| crystal | system | theory | remark | impurity segregation energy from substitutional solution in bulk molybdenum, energetically most favourable site (negative if bound) [eV] |
|---|---|---|---|---|
| Cl impurity in the bcc-Mo Σ3(110) twist GB | one solute atom per 0.84 nm² | RPBE | the same calculation in r2SCAN missed its lab check | -0.53 |